First-principles data

| compound | symmetry | case | method | remark | result |
|---|---|---|---|---|---|
| Co1 K2 S2 | Ibam | Rb atom occupying a K lattice site, 1 of 12 replaced | HISS | not the ground state | calculated largest Eg near the Fermi energy 3.487 eV; calculated energy separation between the highest filled and lowest empty states 3.487 eV; total magnetic moment per cell 18 μB; maximum local spin moment 2.636 μB |
| GaSi₃C₃N | Pm, no. 6 | neutral point defect V_C (site 3 of 3), 32-atom simulation cell | PBE0-1/3 | doubtful | calculated largest Eg near the Fermi energy 2.679 eV |